{"compound": "gaseous Al(O2CH)2⁻", "system": "singlet, rearranged, anion of: bis(formato)aluminium", "method": "ωB97X-D3(BJ)", "Hirshfeld partial charge on aluminum [e]": 0.03}
{"compound": "gaseous AlFBr", "system": "name: bromofluoroaluminium", "method": "ωB97X-D3(BJ)", "Hirshfeld partial charge on aluminum [e]": 0.48, "Hirshfeld partial charge on fluorine [e]": -0.30, "Hirshfeld partial charge on bromine [e]": -0.17, "Hirshfeld spin population on the Al atom": 0.81, "Hirshfeld spin population on the F atom": 0.06, "Hirshfeld spin population on the Br atom": 0.14}
{"compound": "gaseous AlMe2Br", "system": "name: bromodimethylaluminium", "method": "ωB97X-D3(BJ)", "Hirshfeld partial charge on aluminum [e]": 0.56, "Hirshfeld group charge of each methyl ligand [e]": -0.17, "Hirshfeld partial charge on bromine [e]": -0.21}
{"compound": "gaseous Al(O)H⁺", "system": "doublet, cation of: hydridooxoaluminium", "method": "ωB97X-D3(BJ)", "Hirshfeld partial charge on aluminum [e]": 1.16, "Hirshfeld partial charge on oxygen [e]": -0.15, "Hirshfeld partial charge on hydrogen [e]": -0.01, "Hirshfeld spin population on the Al atom": 0.08, "Hirshfeld spin population on the O atom": 0.93, "Hirshfeld spin population on the H atom": -0.01}